Calculated properties

At the r2SCAN+rVV10 level, the (100) surface of Na4Li3Ba8AgTe8F8 in Pmm2 shows a surface energy of 0.69 J/m².
According to DFT (r2SCAN), a (100) slab of monoclinic AuAl in C2/m has a surface energy of 0.82 J/m².